| compound | symmetry | theory | ω_LO,max [cm⁻¹] |
|---|---|---|---|
| FeGa2F9 | P-3m1 | r²SCAN+U and HSE06 | 701 |